{"formula": "gas-phase reaction TaCl4(NC4H8) → TaCl4 + NC4H8", "case": "NC4H8: pyrrolidino", "xc": "a collision-limit estimate on r2SCAN-D4//PBE0-D3(BJ)", "remark": "not checked against measurements", "common logarithm of an upper bound on the high-pressure-limit rate constant in s⁻¹ at 200 °C": -13.2, "common logarithm of an upper bound on the high-pressure-limit rate constant in s⁻¹ at 300 °C": -7.4, "common logarithm of an upper bound on the high-pressure-limit rate constant in s⁻¹ at 400 °C": -3.4}
{"formula": "gas-phase reaction GeMe3(O2CH) → GeMe3 + O2CH", "xc": "a collision-limit estimate on PBE0-D3(BJ)", "remark": "not checked against measurements", "common logarithm of an upper bound on the high-pressure-limit rate constant in s⁻¹ at 200 °C": -27.1, "common logarithm of an upper bound on the high-pressure-limit rate constant in s⁻¹ at 300 °C": -19.0, "common logarithm of an upper bound on the high-pressure-limit rate constant in s⁻¹ at 400 °C": -13.4}
{"formula": "the gas-phase reaction InH2(NH2) → InH2 + NH2", "xc": "a collision-limit estimate on ωB97M(2)//PBE0-D3(BJ)", "remark": "not checked against measurements", "common logarithm of an upper bound on the high-pressure-limit rate constant in s⁻¹ at 200 °C": -18.9, "common logarithm of an upper bound on the high-pressure-limit rate constant in s⁻¹ at 300 °C": -12.6, "common logarithm of an upper bound on the high-pressure-limit rate constant in s⁻¹ at 400 °C": -8.1}
{"formula": "gas-phase reaction Ti(NMe2)3(OSiH3) → Ti(NMe2)2(OSiH3) + NMe2", "xc": "a collision-limit estimate on r2SCAN-D4//PBE0-D3(BJ)", "remark": "not checked against measurements", "common logarithm of an upper bound on the high-pressure-limit rate constant in s⁻¹ at 200 °C": -15.1, "common logarithm of an upper bound on the high-pressure-limit rate constant in s⁻¹ at 300 °C": -8.9, "common logarithm of an upper bound on the high-pressure-limit rate constant in s⁻¹ at 400 °C": -4.6}
{"formula": "the gas-phase reaction ZrPh(NMe2)3 → Zr(NMe2)3 + Ph", "xc": "a collision-limit estimate on ωB97M(2)//PBE0-D3(BJ)", "remark": "not checked against measurements", "common logarithm of an upper bound on the high-pressure-limit rate constant in s⁻¹ at 200 °C": -21.1, "common logarithm of an upper bound on the high-pressure-limit rate constant in s⁻¹ at 300 °C": -14.1, "common logarithm of an upper bound on the high-pressure-limit rate constant in s⁻¹ at 400 °C": -9.2}
{"formula": "the gas-phase reaction Ag(hfac)(C2Me2) → Ag(hfac) + butyne", "case": "C2Me2: 2-butyne, butyne: 2-butyne, hfac: hexafluoroacetylacetonato", "xc": "a collision-limit estimate on CCSD(T)//PBE0-D3(BJ)", "remark": "not checked against measurements", "common logarithm of an upper bound on the high-pressure-limit rate constant in s⁻¹ at 200 °C": 5.6, "common logarithm of an upper bound on the high-pressure-limit rate constant in s⁻¹ at 300 °C": 7.8, "common logarithm of an upper bound on the high-pressure-limit rate constant in s⁻¹ at 400 °C": 9.4}
{"formula": "gas-phase reaction BMe2(SMe) → BMe2 + SMe", "xc": "a collision-limit estimate on ωB97M(2)//PBE0-D3(BJ)", "remark": "not checked against measurements", "common logarithm of an upper bound on the high-pressure-limit rate constant in s⁻¹ at 200 °C": -30.4, "common logarithm of an upper bound on the high-pressure-limit rate constant in s⁻¹ at 300 °C": -21.8, "common logarithm of an upper bound on the high-pressure-limit rate constant in s⁻¹ at 400 °C": -15.7}
{"formula": "gas-phase reaction RhH(PF3)4 → Rh(PF3)4 + H", "xc": "a collision-limit estimate on ωB97M(2)//PBE0-D3(BJ)", "remark": "not checked against measurements", "common logarithm of an upper bound on the high-pressure-limit rate constant in s⁻¹ at 200 °C": -17.9, "common logarithm of an upper bound on the high-pressure-limit rate constant in s⁻¹ at 300 °C": -11.6, "common logarithm of an upper bound on the high-pressure-limit rate constant in s⁻¹ at 400 °C": -7.2}
{"formula": "gas-phase reaction [TaCl5]2 → 2 TaCl5", "xc": "a collision-limit estimate on PBE0-D3(BJ)", "remark": "not checked against measurements; at the collision or kT/h limit", "common logarithm of an upper bound on the high-pressure-limit rate constant in s⁻¹ at 300 °C": 13.1}
{"formula": "gas-phase reaction [Zr(SiH3)4]2 → 2 Zr(SiH3)4", "xc": "a collision-limit estimate on PBE0-D3(BJ)", "remark": "not checked against measurements; a species has a lower, rearranged form", "common logarithm of an upper bound on the high-pressure-limit rate constant in s⁻¹ at 200 °C": -26.4, "common logarithm of an upper bound on the high-pressure-limit rate constant in s⁻¹ at 300 °C": -17.5, "common logarithm of an upper bound on the high-pressure-limit rate constant in s⁻¹ at 400 °C": -11.3}
{"formula": "gas-phase reaction WF6(NH2Me) → WF6 + MeNH2", "xc": "a collision-limit estimate on PBE0-D3(BJ)", "remark": "not checked against measurements", "common logarithm of an upper bound on the high-pressure-limit rate constant in s⁻¹ at 200 °C": 11.5, "common logarithm of an upper bound on the high-pressure-limit rate constant in s⁻¹ at 300 °C": 12.7}
{"formula": "gas-phase reaction HfCl3I → HfCl3 + I", "xc": "a collision-limit estimate on PBE0-D3(BJ)", "remark": "not checked against measurements", "common logarithm of an upper bound on the high-pressure-limit rate constant in s⁻¹ at 200 °C": -22.1, "common logarithm of an upper bound on the high-pressure-limit rate constant in s⁻¹ at 300 °C": -15.3, "common logarithm of an upper bound on the high-pressure-limit rate constant in s⁻¹ at 400 °C": -10.6}
{"formula": "gas-phase reaction Ti(NiPr2)4 → Ti(NiPr2)3 + NiPr2", "xc": "a collision-limit estimate on ωB97M(2)//PBE0-D3(BJ)", "remark": "not checked against measurements", "common logarithm of an upper bound on the high-pressure-limit rate constant in s⁻¹ at 200 °C": -4.8, "common logarithm of an upper bound on the high-pressure-limit rate constant in s⁻¹ at 300 °C": 0.0, "common logarithm of an upper bound on the high-pressure-limit rate constant in s⁻¹ at 400 °C": 3.3}
{"formula": "gas-phase reaction BBr3(SMe2) → BBr3 + Me2S", "xc": "a collision-limit estimate on r2SCAN-D4//PBE0-D3(BJ)", "remark": "not checked against measurements", "common logarithm of an upper bound on the high-pressure-limit rate constant in s⁻¹ at 200 °C": 9.6, "common logarithm of an upper bound on the high-pressure-limit rate constant in s⁻¹ at 300 °C": 11.1, "common logarithm of an upper bound on the high-pressure-limit rate constant in s⁻¹ at 400 °C": 12.2}
{"formula": "the gas-phase reaction SnF4(OH2) → SnF4 + H2O", "xc": "a collision-limit estimate on r2SCAN-D4//PBE0-D3(BJ)", "remark": "not checked against measurements", "common logarithm of an upper bound on the high-pressure-limit rate constant in s⁻¹ at 200 °C": 8.1, "common logarithm of an upper bound on the high-pressure-limit rate constant in s⁻¹ at 300 °C": 9.5, "common logarithm of an upper bound on the high-pressure-limit rate constant in s⁻¹ at 400 °C": 10.5}
{"formula": "gas-phase reaction BiH2(OMe) → BiH2 + OMe", "xc": "a collision-limit estimate on PBE0-D3(BJ)", "remark": "not checked against measurements", "common logarithm of an upper bound on the high-pressure-limit rate constant in s⁻¹ at 200 °C": -5.6, "common logarithm of an upper bound on the high-pressure-limit rate constant in s⁻¹ at 300 °C": -1.5, "common logarithm of an upper bound on the high-pressure-limit rate constant in s⁻¹ at 400 °C": 1.3}
{"formula": "gas-phase reaction [ZnCl(OMe)]2 → 2 ZnCl(OMe)", "xc": "a collision-limit estimate on CCSD(T)//PBE0-D3(BJ)", "remark": "not checked against measurements", "common logarithm of an upper bound on the high-pressure-limit rate constant in s⁻¹ at 200 °C": -4.3, "common logarithm of an upper bound on the high-pressure-limit rate constant in s⁻¹ at 300 °C": -0.2, "common logarithm of an upper bound on the high-pressure-limit rate constant in s⁻¹ at 400 °C": 2.6}
{"formula": "gas-phase reaction BiEt2 → BiEt + Et", "xc": "a collision-limit estimate on r2SCAN-D4//PBE0-D3(BJ)", "remark": "not checked against measurements", "common logarithm of an upper bound on the high-pressure-limit rate constant in s⁻¹ at 200 °C": 4.6, "common logarithm of an upper bound on the high-pressure-limit rate constant in s⁻¹ at 300 °C": 7.2, "common logarithm of an upper bound on the high-pressure-limit rate constant in s⁻¹ at 400 °C": 9.0}
{"formula": "gas-phase reaction ZnMeEt → ZnMe + Et", "xc": "a collision-limit estimate on ωB97M-V//PBE0-D3(BJ)", "remark": "not checked against measurements", "common logarithm of an upper bound on the high-pressure-limit rate constant in s⁻¹ at 200 °C": -12.6, "common logarithm of an upper bound on the high-pressure-limit rate constant in s⁻¹ at 300 °C": -7.2, "common logarithm of an upper bound on the high-pressure-limit rate constant in s⁻¹ at 400 °C": -3.3}
{"formula": "gas-phase reaction Li(OAc) → Li + OAc", "xc": "a collision-limit estimate on ωB97M(2)//PBE0-D3(BJ)", "remark": "not checked against measurements", "common logarithm of an upper bound on the high-pressure-limit rate constant in s⁻¹ at 200 °C": -38.5, "common logarithm of an upper bound on the high-pressure-limit rate constant in s⁻¹ at 300 °C": -28.9, "common logarithm of an upper bound on the high-pressure-limit rate constant in s⁻¹ at 400 °C": -22.2}
{"formula": "gas-phase reaction GeMe3(hmds) → GeMe3 + hmds", "case": "hmds: bis(trimethylsilyl)amido", "xc": "a collision-limit estimate on ωB97M(2)//PBE0-D3(BJ)", "remark": "not checked against measurements", "common logarithm of an upper bound on the high-pressure-limit rate constant in s⁻¹ at 200 °C": -21.5, "common logarithm of an upper bound on the high-pressure-limit rate constant in s⁻¹ at 300 °C": -14.1, "common logarithm of an upper bound on the high-pressure-limit rate constant in s⁻¹ at 400 °C": -8.8}
{"formula": "the gas-phase reaction [GeI2]2 → 2 GeI2", "xc": "a collision-limit estimate on r2SCAN-D4//PBE0-D3(BJ)", "remark": "not checked against measurements", "common logarithm of an upper bound on the high-pressure-limit rate constant in s⁻¹ at 200 °C": 9.1, "common logarithm of an upper bound on the high-pressure-limit rate constant in s⁻¹ at 300 °C": 10.8, "common logarithm of an upper bound on the high-pressure-limit rate constant in s⁻¹ at 400 °C": 12.1}
{"formula": "gas-phase reaction Ge(thd)2 → Ge(thd) + thd", "case": "thd: 2,2,6,6-tetramethyl-3,5-heptanedionato", "xc": "a collision-limit estimate on PBE0-D3(BJ)", "remark": "not checked against measurements", "common logarithm of an upper bound on the high-pressure-limit rate constant in s⁻¹ at 200 °C": -17.0, "common logarithm of an upper bound on the high-pressure-limit rate constant in s⁻¹ at 300 °C": -10.2, "common logarithm of an upper bound on the high-pressure-limit rate constant in s⁻¹ at 400 °C": -5.4}
{"formula": "gas-phase reaction LaMe3 → LaMe2 + Me", "xc": "a collision-limit estimate on PBE0-D3(BJ)", "remark": "not checked against measurements", "common logarithm of an upper bound on the high-pressure-limit rate constant in s⁻¹ at 200 °C": -10.5, "common logarithm of an upper bound on the high-pressure-limit rate constant in s⁻¹ at 300 °C": -5.6, "common logarithm of an upper bound on the high-pressure-limit rate constant in s⁻¹ at 400 °C": -2.2}
{"formula": "gas-phase reaction GaMe2(NC4H8) → GaMe2 + NC4H8", "case": "NC4H8: pyrrolidino", "xc": "a collision-limit estimate on CCSD(T)//PBE0-D3(BJ)", "remark": "not checked against measurements", "common logarithm of an upper bound on the high-pressure-limit rate constant in s⁻¹ at 200 °C": -18.4, "common logarithm of an upper bound on the high-pressure-limit rate constant in s⁻¹ at 300 °C": -11.8, "common logarithm of an upper bound on the high-pressure-limit rate constant in s⁻¹ at 400 °C": -7.1}
{"formula": "gas-phase reaction In(thd) → In + thd", "case": "thd: 2,2,6,6-tetramethyl-3,5-heptanedionato", "xc": "a collision-limit estimate on PBE0-D3(BJ)", "remark": "not checked against measurements; spin-orbit coupling is treated only roughly", "common logarithm of an upper bound on the high-pressure-limit rate constant in s⁻¹ at 200 °C": -23.5, "common logarithm of an upper bound on the high-pressure-limit rate constant in s⁻¹ at 300 °C": -16.3, "common logarithm of an upper bound on the high-pressure-limit rate constant in s⁻¹ at 400 °C": -11.2}
{"formula": "gas-phase reaction SnCl2(C2H4) → SnCl2 + C2H4", "xc": "a collision-limit estimate on ωB97M(2)//PBE0-D3(BJ)", "remark": "not checked against measurements; a ligand is only loosely held; at the collision or kT/h limit", "common logarithm of an upper bound on the high-pressure-limit rate constant in s⁻¹ at 200 °C": 13.0}
{"formula": "gas-phase reaction Ga(NMe2)2(OiPr) → Ga(NMe2)2 + OiPr", "xc": "a collision-limit estimate on PBE0-D3(BJ)", "remark": "not checked against measurements", "common logarithm of an upper bound on the high-pressure-limit rate constant in s⁻¹ at 200 °C": -20.1, "common logarithm of an upper bound on the high-pressure-limit rate constant in s⁻¹ at 300 °C": -13.1, "common logarithm of an upper bound on the high-pressure-limit rate constant in s⁻¹ at 400 °C": -8.2}
{"formula": "the gas-phase reaction W(C2H4)(CO)5 → W(CO)5 + C2H4", "xc": "a collision-limit estimate on CCSD(T)//PBE0-D3(BJ)", "remark": "not checked against measurements", "common logarithm of an upper bound on the high-pressure-limit rate constant in s⁻¹ at 200 °C": 2.7, "common logarithm of an upper bound on the high-pressure-limit rate constant in s⁻¹ at 300 °C": 5.4, "common logarithm of an upper bound on the high-pressure-limit rate constant in s⁻¹ at 400 °C": 7.3}
{"formula": "gas-phase reaction AuMe3(vtms) → AuMe3 + SiMe3(vinyl)", "case": "vtms: vinyltrimethylsilane", "xc": "a collision-limit estimate on PBE0-D3(BJ)", "remark": "not checked against measurements; at the collision or kT/h limit", "common logarithm of an upper bound on the high-pressure-limit rate constant in s⁻¹ at 400 °C": 13.1}
{"formula": "gas-phase reaction Ag(hfac) → Ag + hfac", "case": "hfac: hexafluoroacetylacetonato", "xc": "a collision-limit estimate on ωB97M(2)//PBE0-D3(BJ)", "remark": "not checked against measurements", "common logarithm of an upper bound on the high-pressure-limit rate constant in s⁻¹ at 200 °C": -14.6, "common logarithm of an upper bound on the high-pressure-limit rate constant in s⁻¹ at 300 °C": -9.0, "common logarithm of an upper bound on the high-pressure-limit rate constant in s⁻¹ at 400 °C": -5.1}
{"formula": "gas-phase reaction SBr → S + Br", "xc": "a collision-limit estimate on CCSD(T)//PBE0-D3(BJ)", "remark": "not checked against measurements", "common logarithm of an upper bound on the high-pressure-limit rate constant in s⁻¹ at 200 °C": -10.3, "common logarithm of an upper bound on the high-pressure-limit rate constant in s⁻¹ at 300 °C": -5.9, "common logarithm of an upper bound on the high-pressure-limit rate constant in s⁻¹ at 400 °C": -2.8}